DFT results

## Au3 Bi3 Sn1, (10-11) slab, about 14 Å thick (on the ordered crystal's own axes), with As for the outermost Bi
HSE06 hybrid DFT results
workfunction: 4.6 eV

## Ag1 Ce1 Si2(100) slab [#63], 8.3 Å film
GGA-PBEsol results
workfunction: 3.9 eV

## La2 Mg1 Y1(100) slab [#119], 7.4 Å film
HSE06 hybrid DFT results
workfunction: 2.9 eV

## Nb1 Sn2(101) slab [#140], 10.8 Å film
GGA-PBEsol results
workfunction: 4.3 eV

## Ag1 Al1 Co1 Ti1(110) slab [#99], 8.0 Å film
r2SCAN meta-GGA results
workfunction: 4.2 eV

## Co1 Ta1(110) slab [#63], 4.2 Å film
HSE06 hybrid DFT results
workfunction: 4.0 eV

## Co3 Si1 Ti2(10-10) slab [#194], 12.4 Å film
r2SCAN meta-GGA results
workfunction: 4.2 eV

## Ag3 Cu4(010) slab [#8], 6.9 Å film
GGA-PBEsol results
workfunction: 4.3 eV

## Ca1 Mn1 Sb2(101) slab [#129], 4.0 Å film
r2SCAN meta-GGA results
remark: not the ground state; doubtful
workfunction: 4.1 eV

## Al3 Co2 Fe1(101) slab [#123], 8.0 Å film
GGA-PBEsol results
workfunction: 4.3 eV

## YCoAl2 [Cmcm], (001) surface, 14.0 Å film
SOGGA results
workfunction: 4.0 eV

## Ga4 La1 Sc2(001) slab [#71], 8.8 Å film
GGA-PBEsol results
workfunction: 3.3 eV

## Mg3 N3 W1(001) slab [#63], 6.6 Å film
r2SCAN meta-GGA results
workfunction: 3.3 eV

## Y8IrZn2 [C2/m], (100) surface, 8.4 Å film
vdW-DF results
workfunction: 2.4 eV

## P1 Sn1 Sr4(101) slab [#123], 17.4 Å film
HSE06 hybrid DFT results
workfunction: 2.0 eV

## Al3 Ta2(100) slab [#43], 6.8 Å film
GGA-PBEsol results
workfunction: 4.2 eV

## La4AuAg2Ga [R-3m], (10-10) surface, 4.6 Å film
SG4 results
workfunction: 2.7 eV

## In1 Sn1 Zn1(110) slab [#216], 18.6 Å film
WC results
workfunction: 4.1 eV

## Ge1 Mn2 Rh3(010) slab [#65], 19.2 Å film
r2SCAN meta-GGA results
workfunction: 4.6 eV

## Au7 Pd5(100) slab [#12], 19.3 Å film
mBEEF results
workfunction: 5.3 eV

## Au1 Ca3 Ge2 Sn3(10-10) slab [#189], 19.6 Å film
rev-vdW-DF2 results
workfunction: 3.3 eV

## RhAl8 [I4/mmm], (100) surface, 4.2 Å film
r2SCAN meta-GGA results
workfunction: 4.3 eV

## In2 La1 Rh1(001) slab [#63], 15.8 Å film
HSE06 hybrid DFT results
workfunction: 3.9 eV

## Hg1 S2 Sn1(100) slab [#2], 7.5 Å film
r2SCAN meta-GGA results
workfunction: 5.0 eV

## NiPS [P21/c], (010) surface, 8.2 Å film
HSE12s results
workfunction: 5.6 eV

## Cu1 Sr2(101) slab [#140], 10.3 Å film
r2SCAN meta-GGA results
workfunction: 2.5 eV

## As2 Hf1 P2 Ti3(11-20) slab [#156], 7.1 Å film
r2SCAN meta-GGA results
workfunction: 4.3 eV

## Ge2 Ta1 Ti2(100) slab [#127], 6.8 Å film
HSE03+SOC results
workfunction: 4.2 eV

## Mo6 Nb1 V2 W3(010) slab [#65], 9.4 Å film
GGA-PBEsol results
workfunction: 4.2 eV

## Ni2 Ta1 Te3 [#11], 2D form, 1 layer
HSE06+D3(BJ) results
workfunction: 4.8 eV

## Pt1 Rh3(0001) slab [#194], 4.4 Å film
TASK results
workfunction: 4.9 eV

## Ag2 Ga1 In1 Y4(11-20) slab [#166], 7.7 Å film
DFT-LDA results
workfunction: 3.9 eV